Computed values

* VSiC2 (P3m1): r²SCAN volume 10.9 Å³ per atom
* rhombohedral InGaAl2O6 (#146), biaxially strained by +1.6% in the (0001) plane: GGA-PBE volume 10.3 Å³ per atom
* MgSc6HfO12 (C2), -1.5% biaxial strain in the (001) plane: GGA-PBE volume 14.1 Å³ per atom
* rhombohedral HfZr3C3N (#160), biaxially strained by +0.8% in the (0001) plane: r²SCAN volume 12.8 Å³ per atom
* Ta3VO10 (Pm), at 4 GPa: GGA-PBEsol volume 11.5 Å³ per atom
* rhombohedral ordered Ga0.2Al0.8P (#160): GGA-PBE volume 20.9 Å³ per atom
* tetragonal BaSrZr2O6 (#123), biaxially strained by +3% in the (001) plane: rigid-ion Morse (force field) volume 15.3 Å³ per atom
* orthorhombic Co3PdB2 (#42): GGA-PBEsol volume 9.2 Å³ per atom